* zinc-blende GaP (F-43m), Ge on P's site, charge -1, no free-carrier scattering, 1e20 defects/cm³: HSE06 (partly with r²SCAN force constants) + T-matrix and Boltzmann transport (remark: the same calculation in r2SCAN missed its lab check on dopants that give free carriers; the defect's scattering is probably a little low) κ_lat(200 K) 94.7 W/(m K), κ_lat(400 K) 49.2 W/(m K), κ_lat(600 K) 33.5 W/(m K)
* bare W(110), reaction MoCl5 → MoCl4* + Cl* at a full inhibitor layer of butylamine (bound by BuNH2 → C4H10N* + ½ H2; 6.1 per nm²), less one molecule per cell,, 1.48 nm² cell: r²SCAN+rVV10 (remark: other bonds change too; the inhibitors move aside, over an unknown barrier) TS bond length of the reacting Mo–Cl pair 3.31 Å, TS bond length of the reacting Mo–W pair 2.66 Å, TS bond length of the reacting Cl–W pair 2.45 Å
* V_O with two trapped H atoms in a-InGaZnO4 quenched at 270 K/ps, mean over sites: HISS + transition-state theory with r²SCAN prefactors (remark: a learned potential made the glass; not checked against measurements) log10 hop frequency per second over the lowest barrier taking two H bonded to metals to one H bonded to a metal plus a hydroxyl, charge 0, 100 °C -6.7, log10 hop frequency per second over the lowest barrier taking two H bonded to metals to one H bonded to a metal plus a hydroxyl, charge 0, 250 °C -1.0, log10 hop frequency per second over the lowest barrier taking two H bonded to metals to one H bonded to a metal plus a hydroxyl, charge 0, 400 °C 2.2
* Cu, Ni substitutional (Ni_{Cu}): RPBE (remark: the same calculation in PBEsol missed its lab check) relaxation volume -1.6 Å³, slope of the defect formation energy versus biaxial strain in the (111) plane (tensile positive) 16 meV/%, ∂E_form/∂ε for [100] uniaxial loading with free lateral relaxation, tensile strain positive 2 meV/%
* α-Al2O3, Al-site Cr (Cr_{Al}): G0W0 from r²SCAN + r²SCAN relaxation energies (remark: less sure for a partly filled d or f shell; an unsure finite-size correction; the carriers may be the host's own; a charge may not be stable; the host's gap may be too narrow; not converged with the cell's size; not checked against measurements) charge-state transition level (3+/2+) referenced to the VBM 0.78 eV
* gas-phase reaction Rh(EtCp)(chd) → Rh(cyclo[CH2CHCHCHCHCH]) + EtCpH, EtCpH: 1-ethylcyclopentadiene, chd: 1,3-cyclohexadiene: r²SCAN-D4//PBE0-D3(BJ) (remark: not checked against measurements; a ground state's spin is unsure) reaction enthalpy at 298 K 357.4 kJ/mol
* wurtzite AlN carrying Ti on the cation sublattice at 8.33% site occupancy and C on the anion sublattice at 8.33% site occupancy, stress-free, one quasi-random Al44Ti4C4N44 cell, single domain: r²SCAN+rVV10 clamped-ion contribution to the piezoelectric constant e33 -0.52 C/m2, ionic contribution to the piezoelectric coefficient e33 2.29 C/m2, C33 at fixed internal atomic coordinates 443 GPa
* thermal ALD of Al3Sc on Al/Sc-terminated Al3Sc(111) from ScCl3, then Al(N(CH3)2)3, then H2, doses: 10 Pa for 2 s then 100 Pa for 10 s then 100 Pa for 10 s, with 5 s purges: a mean-field microkinetic model on optB88-vdW//rev-vdW-DF2 (worse than guessing on published processes) (remark: this model missed its lab check; saturation is unsure, as dense layers rebuild the surface; no growth of Al3Sc, with solid C favoured; that may be false, as this functional puts deposition too far uphill) net growth per cycle (GPC) of Al at 200 °C 0.00 atoms/nm², net growth per cycle (GPC) of Sc at 200 °C 0.00 atoms/nm²
* Si-doped zinc-blende AlN (6.25% of cation sites) with 2.08% compensating cation vacancies, stress-free, one quasi-random Al44Si3N48 cell: PBEsol (remark: not checked against measurements) relative energy (wurtzite phase = 0) 48.1 meV per formula unit
* cubic CaF2, Ca-site Ge (Ge_{Ca}), with the pure elements as reservoirs: r²SCAN with HSE06 band edges (remark: not checked against measurements) formation energy for EF in the middle of the band gap 6.93 eV, q minimizing the formation energy E_f(q) at EF = Eg/2 above the VBM 0.00 e
* vacuum-separated Hf0.5Zr0.5O2 (101) slab containing 8 cation planes and constructed from the non-centrosymmetric orthorhombic structure (space group Pca2_1), polar axis c, Hf and Zr in alternate planes, with 1 × (Cl⁻ added on the positive face and H⁺ added on the negative face) per 37 Å² cell: r²SCAN+rVV10 (remark: not checked against measurements) average metal–oxygen bond distance for O bonded to 2 cations at the negatively poled surface 1.98 Å, avg. O Bader charge (bound to 2 cations, negative polar face) -1.25 e, average metal–oxygen bond distance for O bonded to 3 cations at the negatively poled surface 2.15 Å, avg. O Bader charge (bound to 3 cations, negative polar face) -1.32 e, average M–(μ_2-OH) bond length at the P− surface 2.23 Å, mean Bader charge on OH bonded to 2 cations at the negative polar face -0.71 e
* cubic Al (Fm-3m), free-standing 0.8 nm thick (100) film, 4 atomic layers: r²SCAN (remark: this method missed its lab check on elements' work functions) Φ 4.39 eV
* a-HfO2 functionalized with OH at 6.7 groups/nm², O atom (bonded to N) of intact adsorbed N2O, coverage 0.84 per nm²: PBEsol ΔSCF on r²SCAN+rVV10 geometries (remark: its lab check passed, but had no case like this; one small patch, and a learned potential made the glass; less sure, as electrons probably drifted into a level that the hole pulls down) O 1s core-level binding energy (CLBE, from the surface's pre-adsorption vacuum level, aligned to one measured peak) 540.02 eV, O 1s CLS relative to the substrate component 5.50 eV
* BH3* on Mo(111): detailed balance with unit sticking on RPBE//rev-vdW-DF2 (remark: the same calculation in rev-vdW-DF2 missed its lab check on binding energies) log10 of the thermal desorption rate constant k_des in s⁻¹ at 200 °C -7.7, log10 of the thermal desorption rate constant k_des in s⁻¹ at 300 °C -3.4, log10 of the thermal desorption rate constant k_des in s⁻¹ at 400 °C -0.5
* gas-phase dissociation CoCp(C2H4)2⁺ → CoCp(C2H4) + C2H4⁺: ωB97M-V//ωB97X-D3(BJ) (remark: not checked against measurements; the double hybrid and the other functionals disagree) dissociation energy D_0 4.37 eV
* a-In–Ga–Zn–O with cation ratio In:Ga:Zn = 2:1:1, O atom (bonded to 2 In and 2 Ga; 3.89 Å from the defect) at interstitial H (charge +1; as a hydroxyl; nearest metals In at 2.6 Å, Ga at 2.6 Å, In at 2.7 Å, Ga at 2.8 Å and In at 2.8 Å): HSE06 on r²SCAN geometries (remark: such values missed their lab check; a learned potential made the glass) ¹⁷O C_Q 2.12 MHz